DFT results

## InGaN2 (I-42d)
r²SCAN results
powder d_eff: 0.72 pm/V
largest second-harmonic generation d coefficient for all-parallel polarisations: 0.99 pm/V
nonlinear optical Miller delta δ_M: 0.003 pm/V